| crystal | space group | case | method | result | experiment |
|---|---|---|---|---|---|
| Y2O3 | R3m | at 2 GPa | PBEsol | mass density 5.110 g cm⁻³; ⟨d_NN⟩ 2.186 angstrom; shortest interatomic distance involving Y 2.138 angstrom | Y2O3 (Ia-3) at ambient pressure: density 5.01 g/cm³ (theoretical density) |
| LiAg₇ intermetallic | Fm3̄m, No. 225 | - | PBEsol | mass density 9.664 g cm⁻³; ⟨d_NN⟩ 2.850 angstrom; unit-cell parameter a 8.061 angstrom; avg. NN distance at the Ag site (12 neighbors) 2.850 angstrom | - |
| fluorite-type PtSn2 | Fm-3m | - | PBEsol | mass density 10.73 g cm⁻³; ⟨d_NN⟩ 2.791 angstrom; unit-cell parameter a 6.444 angstrom; avg. NN distance at the Sn site (4 neighbors) 2.791 angstrom | a = 6.41 Å (fluorite type) |
| PbTiO2Se | P4/mmm | - | PBE | mass density 7.213 g cm⁻³; ⟨d_NN⟩ 2.295 angstrom; unit-cell parameter a 4.013 angstrom; length of lattice vector c 5.232 angstrom; avg. NN distance at the Se site (6 neighbors) 2.764 angstrom | - |
| SbGaAs₂ | Cm, No. 8 | - | PBEsol | mass density 5.493 g cm⁻³; ⟨d_NN⟩ 2.538 angstrom; unit-cell parameter a 14.63 angstrom; lattice constant b 3.967 angstrom; length of lattice vector c 11.43 angstrom; angle between the a and c axes of the conventional cell 111.0 ° | - |
| Al2InN3 | P-3m1 | - | PBEsol | mass density 6.014 g cm⁻³; ⟨d_NN⟩ 2.096 angstrom; unit-cell parameter a 3.003 angstrom; length of lattice vector c 7.453 angstrom; avg. NN distance at the Al site (6 neighbors) 2.071 angstrom | - |
| Al₆TeO₁₂ | R3̄, No. 148 | - | PBEsol | mass density 4.602 g cm⁻³; ⟨d_NN⟩ 1.878 angstrom; unit-cell parameter a 8.643 angstrom; length of lattice vector c 8.057 angstrom | - |
| ordered Hg₀.₅Zn₀.₅Te | P3m1, No. 156 | - | PBEsol | mass density 6.938 g cm⁻³; ⟨d_NN⟩ 2.685 angstrom; unit-cell parameter a 4.434 angstrom; length of lattice vector c 7.325 angstrom; avg. NN distance at the Te site (4 neighbors) 2.729 angstrom | - |
| cubic MoNa₂O₄ | - | -0.5% uniaxial strain parallel to [001] | r2SCAN | mass density 3.680 g cm⁻³; ⟨d_NN⟩ 1.943 angstrom; minimum first-shell distance around Na 2.367 angstrom; largest Na–ligand distance in the first coordination shell 2.384 angstrom; average strain perpendicular to the loading direction 0.116 % | unstrained MoNa2O4 (cubic, H1_1 type, Fd-3m): density 3.6 g/cm³ |
| gold indium telluride (AuInTe₂) | I4/mcm, No. 140 | - | PBE | mass density 8.679 g cm⁻³; ⟨d_NN⟩ 3.005 angstrom; unit-cell parameter a 7.648 angstrom; length of lattice vector c 7.418 angstrom; avg. NN distance at the In site (4 neighbors) 2.902 angstrom | - |
| strontium niobium tin oxide (Sr₃Nb₂SnO₉) | P4/mmm, No. 123 | - | PBE | mass density 5.780 g cm⁻³; ⟨d_NN⟩ 2.203 angstrom; unit-cell parameter a 4.073 angstrom; length of lattice vector c 12.32 angstrom; avg. NN distance at the Nb site (6 neighbors) 2.037 angstrom | - |
| calcium aluminum arsenide (Ca₂Al₃As₃) | P4mm, No. 99 | - | PBEsol | mass density 4.008 g cm⁻³; ⟨d_NN⟩ 2.835 angstrom; unit-cell parameter a 4.158 angstrom; length of lattice vector c 9.250 angstrom; avg. NN distance at the Al site (12 neighbors) 3.004 angstrom | - |
| double perovskite WMgBa₂O₆ | Fm3̄m, No. 225 | biaxially strained by -0.8% in the (001) plane | PBEsol | mass density 7.379 g cm⁻³; ⟨d_NN⟩ 2.125 angstrom; minimum first-shell distance around W 1.928 angstrom; largest W–ligand distance in the first coordination shell 1.937 angstrom; strain component in the direction normal to (001) 0.680 % | - |
| CoAg2Al2 | R-3m | spins alternating (11-20) planes | PBE | mass density 7.162 g cm⁻³; ⟨d_NN⟩ 2.603 angstrom | - |
| chromium hafnium fluoride (CrHfF₆) | Fm3̄m, No. 225 | - | PBE | mass density 4.105 g cm⁻³; ⟨d_NN⟩ 2.024 angstrom; unit-cell parameter a 8.230 angstrom; avg. NN distance at the Cr site (6 neighbors) 2.102 angstrom | - |
| yttrium niobium telluride (YNbTe₂) | P3̄m1, No. 164 | - | PBE | mass density 7.279 g cm⁻³; ⟨d_NN⟩ 2.909 angstrom; unit-cell parameter a 3.803 angstrom; length of lattice vector c 7.958 angstrom; avg. NN distance at the Y site (12 neighbors) 3.441 angstrom | - |
| calcium aluminum titanium oxide (CaAl₂TiO₆) | P4/mmm, No. 123 | - | PBEsol | mass density 4.145 g cm⁻³; ⟨d_NN⟩ 1.948 angstrom; unit-cell parameter a 3.621 angstrom; length of lattice vector c 7.270 angstrom; avg. NN distance at the Ca site (12 neighbors) 2.675 angstrom | - |
| strontium iron bismuth oxide (Sr₂FeBiO₆) | P4/mmm, No. 123 | - | r2SCAN | mass density 6.546 g cm⁻³; ⟨d_NN⟩ 2.151 angstrom; unit-cell parameter a 4.085 angstrom; length of lattice vector c 8.149 angstrom; avg. NN distance at the Bi site (6 neighbors) 2.064 angstrom | - |
| Y₃ScRh₄ intermetallic | Im3̄m, No. 229 | - | PBE | mass density 7.738 g cm⁻³; ⟨d_NN⟩ 2.932 angstrom; unit-cell parameter a 6.771 angstrom; avg. NN distance at the Rh site (8 neighbors) 2.932 angstrom | - |
| LiRhIn₂ intermetallic | Fm3̄m, No. 225 | - | PBEsol | mass density 8.481 g cm⁻³; ⟨d_NN⟩ 2.784 angstrom; unit-cell parameter a 6.430 angstrom; avg. NN distance at the Rh site (8 neighbors) 2.784 angstrom | - |
| rocksalt InN | Fm3̄m, No. 225 | biaxially strained by +0.75% in the (001) plane | PBEsol | mass density 8.437 g cm⁻³; ⟨d_NN⟩ 2.310 angstrom; minimum first-shell distance around In 2.310 angstrom; largest In–ligand distance in the first coordination shell 2.343 angstrom; strain component in the direction normal to (001) -0.644 % | unstrained InN (P63mc): density 6.81 g/cm³ (298 K) |
| lithium silicide (LiSi₂) | P3̄m1, No. 164 | - | PBEsol | mass density 1.942 g cm⁻³; ⟨d_NN⟩ 2.493 angstrom; unit-cell parameter a 3.795 angstrom; avg. NN distance at the Li site (6 neighbors) 2.812 angstrom | - |
| ordered Hf₀.₂₅Zr₀.₂₅Ti₀.₅S₂ | P422, No. 89 | - | PBEsol | mass density 4.543 g cm⁻³; ⟨d_NN⟩ 2.376 angstrom; unit-cell parameter a 6.187 angstrom; length of lattice vector c 5.938 angstrom; d_avg (S site to first-shell neighbours) 2.322 angstrom | - |
| chromium niobium nitride (CrNbN₂) | Fd3̄m, No. 227 | - | PBEsol | mass density 7.565 g cm⁻³; ⟨d_NN⟩ 2.085 angstrom; unit-cell parameter a 8.469 angstrom | - |